Compound  Space group  Case  Functional  Remark  Structural energy difference relative to the P6/mmm form [meV per atom]
Mg2Bi  P-6m2  -  PBE+D3(BJ)+SOC  doubtful: it includes the strain energy of another functional's geometry  -51.33
CaAl2  P6/mmm  initial space group P-3m1  DFT (LDA)  doubtful: it includes the strain energy of another functional's geometry  -2.68
LaZn3Si2  P6/mmm  started as P63/mcm  MACE-MPA-0 (machine-learned potential)  -  0.00
WS3  P-421m  -  DFT (r2SCAN)  doubtful: it includes the strain energy of another functional's geometry  -214.9
beta-Ti  -  -  GFN1-xTB (tight binding)  -  -21.47
Nb  Fm-3m  -  GFN1-xTB (tight binding)  -  28.55
Ag2Hg  P-6m2  -  DFT (r2SCAN)  doubtful: it includes the strain energy of another functional's geometry  -22.85
fcc Zr  -  -  rev-vdW-DF2  doubtful: it includes the strain energy of another functional's geometry  41.92
WO3  P4/nmm  -  LAK  -  -44.43
CsCl-type SnSb  Pm-3m  -  SevenNet-0 (machine-learned potential)  -  55.95
LaRu3Si2  P6/mmm  started as P63/m  PW91  doubtful: it includes the strain energy of another functional's geometry  1.14